First-principles data

## ZrSSe (space group #11)
r2SCAN+D3(BJ) results
calculated smallest direct gap: 1.077 eV

## AlYSc2N4 (space group #123)
PBEsol0 results
calculated band gap: 1.78 eV

## CuCo2Li3O6 (space group #12)
PBEsol results
volume: 8.2 Å³ per atom

## InAl3N4 (space group P3m1), -1.5% biaxial strain in the (0001) plane
PBE results
volume: 11.7 Å³ per atom

## P2TeO8 (space group #58), initialized in the P21/c phase
PBE+D3(BJ) results
formation energy: -1.55 eV per atom

## In2ZnSe4 (space group #39), -1.2% equibiaxial strain in (001)
PBEsol results
mean electron effective mass: 0.09 electron masses

## ordered Sn0.125Si0.875C (space group #156), uniaxial strain ∥ [0001]: -2%
HSE06@PBE results
calculated band gap: 1.90 eV

## SnGeO4 (space group P-421m)
HSEsol results
calculated band gap: 2.81 eV

## wurtzite AlN (space group P63mc)
LDA results
formation energy: -1.69 eV per atom
measured: formation enthalpy -318.6 kJ/mol, or -1.651 eV/atom (hexagonal)

## orthorhombic HfCaO3, +1% equibiaxial strain in (100)
HSE06@PBE results
calculated smallest direct gap: 6.428 eV

## Ge2SbBiS5 (space group P3m1)
LDA results
volume: 21.4 Å³ per atom

## AuHO (space group Aem2)
PBE+D3 results
remark: doubtful: the gap is so narrow that the bands may be inverted
mean electron effective mass: 0.72 electron masses